DFT results

Crystal, Space group, Case, Functional, Remark, Result
ZrWO₄, "I4₁/amd, tetragonal", "Ta_Zr defect, 1-in-4 replacement", GAM, -, D(E) averaged from about 0.4 eV below to about 0.4 eV above EF 0.863 states/eV per atom
Ta₃W₂Ru(1 1 0), "P4/mmm, tetragonal", slab thickness = 9.0 Å, r²SCAN+SOC, doubtful: it includes the strain energy of another functional's geometry, surface formation energy 3.08 J m⁻²
MnFe₂Co(1 1 0), "Pmm2, orthorhombic", slab thickness = 5.7 Å, HSE, -, work function Φ 3.87 eV
Ti₃VIn₂, "Amm2, orthorhombic", -, r²SCAN, doubtful, formation enthalpy -0.19 eV/atom
PtZnIn(1 1 0), "F4̄3m, cubic", slab thickness = 4.3 Å, r²SCAN+SOC, -, calculated bandgap 0.00 eV
fergusonite LuNbO4, C2/c, "P substituting for O (4-fold site), 6.25% P", AM05, -, net spin magnetization integrated over the cell 1 μB; highest spin moment of any atom 0.528 μB
Co4B6O13, I-43m, "N substituting for O (4-fold site), 1 in 26", HSE, not the ground state, calculated largest energy gap near the Fermi level 2.486 eV; calculated E_LUMO − E_HOMO 1.297 eV; net spin magnetization integrated over the cell 23 μB; highest spin moment of any atom 2.701 μB
Pt₁₂HfIn₇, "P3m1, trigonal", dopant pair: middle, r²SCAN+D3(BJ)-ATM+SOC, -, D(E) averaged from about 0.4 eV below to about 0.4 eV above EF 0.245 states/eV per atom
YCo₂In, "Pmma, orthorhombic", "Cd_In defect, 1-in-8 replacement", GGA-PBEsol, -, substitution energy E_sub 0.26 eV
RbKFe₂Se₄, "C2, monoclinic", "Sb_Se defect (5-fold site), 1-in-16 replacement", B1WC, -, calculated E_LUMO − E_HOMO 0.928 eV; net spin magnetization integrated over the cell 1 μB; highest spin moment of any atom 3.464 μB
Ag₃CuAl₂, "P3m1, trigonal", "Ga_Al defect (site 2 of 2), 1-in-8 replacement", GGA-PBEsol, -, D(E) averaged from about 0.4 eV below to about 0.4 eV above EF 0.293 states/eV per atom
In₂GaBSb₄, "Pmm2, orthorhombic", -, r²SCAN, -, D(E) averaged from about 0.4 eV below to about 0.4 eV above EF 0.060 states/eV per atom
La4Si3, I-43d, "Ca substituting for La, 3.12% Ca", r²SCAN, -, lattice constant a 9.339 angstrom; mean dopant–neighbour distance over the 9 closest atoms 3.383 angstrom; lattice volume change on a per-atom basis -0.242 %
Sc₂TiNbGe₂, "P4̄m2, tetragonal", "Ta_Sc defect, 1-in-8 replacement", WC, -, D(E) averaged from about 0.4 eV below to about 0.4 eV above EF 0.747 states/eV per atom
Pb₅S₄Te, "Immm, orthorhombic", -, GGA-PBEsol, -, bulk modulus 55 GPa
CaZnSi, "P6₃/mmc, hexagonal", "Cu_Zn defect, 1-in-8 replacement", HSE, -, substitution energy E_sub 0.14 eV